Calculated properties

Compound; Functional; Remark; Result
single Sn adatom on a clean WC(0001) slab terminated by W; RPBE; the same calculation in r2SCAN+rVV10 missed its lab check on barriers; minimum activation energy for surface diffusion by hopping 0.210 eV
isolated Re adatom on the clean (001) surface of tetragonal β-Mo₂N-type W₂N; RPBE; "the same calculation in r2SCAN+rVV10 missed its lab check on barriers; the adatom is only metastable, as it can enter the surface; the adatom is metastable, as it's lower once it enters or rearranges the surface; functionals disagree on its spin; the surface is metastable, as it has a lower form"; minimum activation energy for surface diffusion by hopping 1.319 eV
single titanium atom on the (0001) face of zinc; RPBE; "the same calculation in r2SCAN+rVV10 missed its lab check on barriers; functionals disagree on its spin"; minimum activation energy for surface diffusion by hopping 0.612 eV
single antimony atom on the (110) face of tungsten; RPBE; the same calculation in r2SCAN+rVV10 missed its lab check on barriers; minimum activation energy for surface diffusion by hopping 0.597 eV
Nb adatom on bare NiAl(110); RPBE; the same calculation in r2SCAN+rVV10 missed its lab check on barriers; "minimum activation energy for surface diffusion by hopping 0.556 eV; activation energy for surface diffusion by hopping, second-lowest-barrier direction 0.717 eV"
individual gold adatom on the surface of monolayer 1T-SnS₂; PBEsol; the same calculation in r2SCAN+rVV10 missed its lab check on barriers; minimum activation energy for surface diffusion by hopping 0.643 eV
single manganese atom on the (10-10) face of ruthenium; r2SCAN+rVV10; "this method missed its lab check on barriers; the slab's magnetism may be an artefact"; "minimum activation energy for surface diffusion by hopping 0.142 eV; activation energy for surface diffusion by hopping, second-lowest-barrier direction 0.966 eV"
H₁ on bare anatase TiO₂(101); rev-vdW-DF2; the same calculation in r2SCAN+rVV10 missed its lab check on barriers; "minimum activation energy for surface diffusion by hopping 0.686 eV; activation energy for surface diffusion by hopping, second-lowest-barrier direction 1.202 eV"
single tin atom on the (111) face of iridium; RPBE; the same calculation in r2SCAN+rVV10 missed its lab check on barriers; minimum activation energy for surface diffusion by hopping 0.106 eV
single gallium atom on the (100) face of copper; r2SCAN+rVV10; this method missed its lab check on barriers; "minimum activation energy for surface diffusion by hopping 0.465 eV; exchange diffusion barrier with a surface atom 0.797 eV"
isolated Pt(ads) on biaxially strained Au(111) (ε = −3%, compressive); r2SCAN+rVV10; not checked against measurements; minimum activation energy for surface diffusion by hopping 0.068 eV
Re monomer on monolayer WS₂; r2SCAN+rVV10; "this method missed its lab check on barriers; the adatom is metastable, as it's lower once it enters or rearranges the surface; assumes that the spin changes freely along the path"; minimum activation energy for surface diffusion by hopping 0.623 eV
isolated Pt(ads) on biaxially strained Ag(111) (ε = −1.5%, compressive); RPBE; not checked against measurements; minimum activation energy for surface diffusion by hopping 0.036 eV
single niobium atom on the (111) face of platinum; RPBE; the same calculation in r2SCAN+rVV10 missed its lab check on barriers; minimum activation energy for surface diffusion by hopping 0.246 eV
single adsorbed tungsten atom on (110)-oriented molybdenum strained 1.5% in biaxial tension; RPBE; not checked against measurements; minimum activation energy for surface diffusion by hopping 0.686 eV
Re adatom on bare AlN(10-10); r2SCAN+rVV10; "this method missed its lab check on barriers; assumes that the spin changes freely along the path; functionals disagree on its spin"; "minimum activation energy for surface diffusion by hopping 0.249 eV; activation energy for surface diffusion by hopping, second-lowest-barrier direction 1.441 eV"